Q: What does PBEsol give for rock-salt AlN doped with 25 at.% Er (cation basis) (zero pressure, one Al36Er12N48 SQS) (remark: the same calculation in HSE06 missed its lab check; 4f levels left out)?
A: The computed energy band gap (counting any defect levels) is 1.8 eV.